a mean-field microkinetic model on RPBE//rev-vdW-DF2 (worse than guessing on published processes) predicts that ruthenium deposition on Ru(0001) via successive (η6-PhEt)Ru(η4-butadiene) and N2O thermal ALD half-cycles (doses: 10 Pa for 2 s then 100 Pa for 10 s, with 5 s purges, PhEt: ethylbenzene) (remark: this model missed its lab check; the precursor already loosens a ligand as it lands; the model has no sink for the precursor's carbon, so any that stays limits growth; self-limited growth) has a net Ru gain per ALD cycle at a substrate temperature of 400 °C of 1.1 atoms/nm².
r²SCAN predicts that polar orthorhombic (Pca21) ZrO2 with Ca on 3.12% of the cation sites and compensating vacancies on 1.56% of the O sites ((111) film at +2% biaxial strain, one quasi-random Zr31CaO63 cell) (remark: not checked against measurements) has a tr(ε^S)/3 (static, relative) of 29.0, a clamped out-of-plane dielectric constant of the film (static) of 28.5, an average high-frequency dielectric constant ε_∞ of 4.95, an ε_aa(0) at fixed strain, a being the long axis of 22.8, a constant-strain static dielectric constant, b-axis component of 30.9 and a static relative permittivity ε_r along the polar c-axis at constant strain of 33.4.
r²SCAN gives a hydrogen interstitial defect in polar orthorhombic HfO2 in Pca21, no. 29 (charge -1, C1 symmetry, local vibrational mode: the 3rd highest of 3) a H→D isotope shift of the defect's harmonic vibrational frequency of -273.5 1/cm and a harmonic isotopic frequency ratio ω_H/ω_D (D substituted for the H atom of the defect) of 1.322.
r2SCAN+rVV10 predicts that the ligand transfer F* + GeCl4 → Cl* + GeFCl3, which hands Cl to a top Hf atom (originally bonded to 6 F) on HfF4(100) surface (1.52 nm² surface cell) (remark: this method missed its lab check on barriers) has an activation energy from the adsorbed state of 0.67 eV, a saddle-point energy relative to the separated reactants of 0.02 eV, a reverse reaction barrier with the products still adsorbed of 0.43 eV and an overall energy barrier, desorption included (largest energy rise from any state to any later state) of 0.96 eV.